Simulation summary

When the band of the bend of OH bonded to Si (mixed with the motion of the slab's own bonds; one mode per cell) at the reacting site before the step O-MoCl4* + H2O → O-MoCl3(OH)* + HCl (earlier: MoCl5 binds at O-H and loses Cl as HCl) on α-cristobalite SiO₂(101) slab bearing 4.9 single silanols (≡Si-OH) per square nanometer of surface (1.6 nm² surface cell) is calculated with rev-vdW-DF2 (remark: not checked against measurements), the infrared intensity (per cell, field normal to the surface) is 4.4 km/mol.
We ran DFT (PBEsol) on the band of the antisymmetric deformation of SiH3 bonded to Si (2 modes per cell) at the reacting site before the step SiH3* → SiH* + H2(g) (at two bonded surface atoms (Si-SiH3 and Si-H)) on otherwise hydrogen-covered silicon (110) face (1.3 nm² surface cell) (remark: not checked against measurements) and found that its infrared intensity (per cell, field normal to the surface) is 2.3 km/mol.